crystal, space group, system, theory, result
AlInPBr, Pm, 2 + 2 superlattice, PBEsol, average nearest-neighbor distance around In (CN = 4) 2.720 Å; average nearest-neighbor distance around Al (CN = 4) 2.549 Å
Y2TlInO2Se2, Pmm2, 1 + 1 superlattice, PBE, average nearest-neighbor distance around In (CN = 4) 2.906 Å
InGaAl2N4, P222_1, 2 + 2 superlattice, PBE, average nearest-neighbor distance around In (CN = 4) 2.147 Å